Simulation summary

Task: estimate the DFT (r2SCAN) result for BeAg2SnS4 [I-4] (remark: without LO-TO splitting).
Answer: highest zone-center phonon 504 cm-1